Computed values

compound, symmetry, system, theory, remark, result
bare W(110) surface, -, "Mo(CO)6 adsorbed on a full inhibitor layer of pyrrole (bound by pyrrole → C4H4N* + ½ H2; 4.7 per nm²), less one molecule per cell,, supercell area of 1.48 nm²", r2SCAN+rVV10, not checked against measurements, E_ads of the molecule (negative = bound) -0.93 eV
ZrSi2, Cmcm, "Cl on Si's site, the 4c Si site whose nearest neighbor is Si at 2.39 Å", RPBE + defect scattering theory, not checked against measurements, direction-averaged residual resistivity per atomic percent in the dilute limit 25.6 μΩ cm per at.%
cyclo-C(CHC)CCCHCH_ads at the Rh(211) surface, -, -, rev-vdW-DF2, -, q_ads (Bader) -0.85 e; adsorption-induced work function change at a coverage of one adsorbate per 1.07 nm² -0.55 eV; ω_max of the adsorbate (harmonic) 3100 1/cm
SiGe (F-43m) with 6.25% of the Ge atoms replaced by Sn (1.5×10²¹ cm⁻³), -, "non-SOC calculation, ordered alloy host at its undoped r2SCAN lattice constants, periodic neutral impurity array", r²SCAN, not checked against measurements, "energy of the L-point electron valley measured from the conduction-band edge, without doping 0.421 eV; doping-induced change in the conduction valley offset E_L − E_c 0.051 eV"
calcium nickel silicide (CaNi2Si), P63/mmc, r2SCAN lattice parameters and atomic positions, r²SCAN, -, ballistic conductance per unit area across the (0001) plane 0.329 ×10¹⁵ S/m²; ballistic conductance per unit area across the (10-10) plane 0.913 ×10¹⁵ S/m²; ballistic conductance per unit area across the (11-20) plane 0.901 ×10¹⁵ S/m²; ballistic conductance per unit area across the (10-11) plane 0.870 ×10¹⁵ S/m²
the reaction cyclo[C(CC)CHCHC(CH2)CHCH]* → cyclo[C(CC)CHCHC(CH)CHCH]* + H* on Ru(0001), -, -, RPBE//rev-vdW-DF2, not checked against measurements, reaction energy for separately adsorbed reactants and products 0.07 eV
amorphous In-Zn mixed oxide with a molar In-to-Zn ratio of 1:3, -, "Zn atom (neighbours O at 1.98, 1.98 and 2.06 Å; H at 1.64 Å; nearest metal Zn at 2.88 Å; 1.64 Å from the defect) at an O vacancy holding two H (charge 0; as two H on metals; the missing O was bonded to 1 In and 3 Zn; nearest metals Zn at 2.1 Å, Zn at 2.1 Å, Zn at 2.3 Å, In at 2.3 Å and Zn at 3.2 Å)", r2SCAN ΔSCF, not checked against measurements; a learned potential made the glass, Zn 2p core-level binding energy shift relative to the Zn average in the defect-free film 0.35 eV
BaMg2Ge2, I4/mmm, r2SCAN structure, PBEsol + Boltzmann transport with a constant relaxation time, the same calculation in r2SCAN missed its lab check on Hall coefficients for a constant mean free path; the mean Hall coefficient's sign depends on the scattering that is assumed, ordinary low-field Hall coefficient R_H for B ∥ a at 295 K (negative for electrons) 1.79 ×10⁻¹⁰ m³/C; ordinary weak-field Hall coefficient at 295 K with the field along the c axis (negative for electron-like carriers) 11.7 ×10⁻¹⁰ m³/C; directionally averaged low-field Hall coefficient R_0 at T = 295 K 5.11 ×10⁻¹⁰ m³/C
m-ZrO2 (space group P21/c) with uncompensated oxygen vacancies at 3.12% of oxygen sites, -, unstrained Zr32O62 supercell, GGA-PBEsol, not checked against measurements, mean static dielectric constant at fixed strain 21.2; mean optical dielectric constant 6.14; lowest principal static dielectric constant at constant strain 17.2; intermediate principal static dielectric constant at constant strain 22.3; largest principal static relative permittivity ε^S 24.2
surface-bound Al(CH3CH(CH2)CH3)Cl on the aluminum/scandium-terminated (111) facet of Al3Sc, -, -, r2SCAN+rVV10//rev-vdW-DF2, the same calculation in rev-vdW-DF2 missed its lab check, "formation energy ΔE_f with respect to solid aluminum and gaseous CH4, HCl and H2 0.25 eV"
vanadium trialuminide (Al3V), I4/mmm, "random substitution of aluminum by vanadium, D022 structure, 6.2 per 100 lattice sites, or 8% of the Al sites, begun with parallel moments", GGA-PBEsol, -, rough proportion of the projected density of states (PDOS) at the Fermi energy due to aluminum 4 %; rough proportion of the projected density of states (PDOS) at the Fermi energy due to vanadium 96 %
a free-standing (110) film of 8 cation layers cut from polar orthorhombic (Pca21) Hf0.5Zr0.5O2, -, "polar axis c, Hf and Zr in alternate planes, with 2 × (O replaced by 2 F) on each face per 37 Å² cell", r2SCAN+rVV10, not checked against measurements, "polar displacement ratio u_mid/u_bulk (mid-film component along u_bulk) 88 %; magnitude of the cation off-centring relative to the anions, parallel to the surface, at the centre of the film 0.254 Å; unsigned cation–anion polar displacement along the film normal at mid-thickness 0.000 Å"